## TiNb7 (I4/mmm, tetragonal)
r2SCAN results
bulk modulus: 165 GPa

## CoNiAl2 (P4/mmm), (102) surface
r2SCAN results
adsorption energy of F by r2SCAN: -0.966 eV

## Sc4PdPt2 (R-3m, rhombohedral)
r2SCAN results
energy of formation: -1.1 eV/atom

## Ta8B11 (Imm2, orthorhombic), (120)-oriented surface
r2SCAN results
surface energy: 3.1 J/m2

## La2RhAu (P21/m, monoclinic), (100)-oriented surface
r2SCAN results
work function: 2.6 eV

## 3R-Nb2CS2, (0001)-oriented surface
RPA, on RPBE's structures results
adsorption energy of CO in the RPA: -0.06 eV

## IrBe (Pm-3m), (110) surface
RPBE results
remark: on (110), next to Be and Ir, at a higher saddle than the lowest, with the bond at 1.26 Å
transition-state energy for splitting N2 in RPBE: 1.36 eV

## La2CoSb4 (P-4m2, tetragonal)
r2SCAN results
largest atomic moment: 1.67 μB
magnetisation: 0.00 T
size of the spin polarisation at Fermi level: 0.00 %
lead of parallel spins over the best other order: -34 meV per magnetic atom

## Nb2Co21B6 (Fm-3m)
r2SCAN results
bulk modulus: 238 GPa

## Ca2Pd6Be (Fm-3m, cubic)
r2SCAN results
energy of formation: -0.7 eV/atom

## Sc5SiSe4 (I4/m, tetragonal)
PBEsol results
surface energy of the lowest termination of the easiest face: 0.63 J/m²
work function of the lowest termination of the easiest face: 3.31 eV

## Ag8Ga7SbO16 (R-3m), no spin
HSE06 results
energy of formation: -1.2 eV/atom

## Na7Sr8Mn8FeH48 (P1, triclinic)
r2SCAN results
bulk modulus: 36 GPa

## Zn3BeTe4 (P-43m, cubic)
HSE06+D3 results
calculated least direct gap: 2.76 eV
calculated band gap with spin-orbit coupling: 2.45 eV
density: 5.74 g/cm³
energy above competing phases: 16 meV/atom

## Mg15MoSi16O48 (Cm, monoclinic), (100)-oriented surface
r2SCAN results
remark: may be polar
surface energy: 1.0 J/m2

## Ba4AlSi3 (Pmm2, orthorhombic), B in an interstitial position (B_i)
r2SCAN results
remark: with the framework broken
binding energy of one added B atom: -0.57 eV

## Pd2Pt (P-3m1, trigonal)
r2SCAN results
volume: 15 Å³/atom

## Zr3PbC2 MAX phase
r2SCAN results
net moment: 0.0 μB/atom

## LiAlTiO4 (P4322, tetragonal)
DD-r2SCANH results
calculated band gap: 5.9 eV

## Cd24Be7SnSe32 (P-43m)
PBEsol results
density: 5.52 g/cm³
energy above competing phases: 48 meV/atom

## ilmenite ZnSnO3
HSE06 (on a learned potential's structures, which DFT didn't relax again where its forces were small, with any size correction from that potential's own relaxations, and in HSE06's lattice) results
migration barrier for interstitial H along the easiest path, by HSE06: 0.646 eV

## Ni5B2 (C2/c, monoclinic), (311)-oriented surface, spin-restricted
PBEsol results
surface energy: 2.7 J/m2

## Ruddlesden–Popper Ba3Zr2O7
r2SCAN+rVV10 results
volume: 16 Å³/atom

## rhombohedral Ge4Sb2Te7
r2SCAN+D4 results
volume: 29 Å³/atom